PBEsol predicts that cleavage fracture on a (0001) plane decorated with P_Co substitutional defects in cobalt metal (Co) (P6_3/mmc) (4.78 P atoms/nm² (1 per 4 primitive surface cells), charge-neutral supercell, cleaved between atomic layers 1.98 Å apart) has a normal traction Tn at rigid opening δ = 2.2 Å of 4.82 GPa. r2SCAN predicts that cleavage through a sheet of Cu on Ru sites in the (0001) plane of Ru (P63/mmc) (3.95 Cu per nm² or 1 per 4 primitive cells of the plane, neutral cell, cut between atomic planes 2.13 Å apart) has a normal traction Tn at rigid opening δ = 2.2 Å of 6.86 GPa.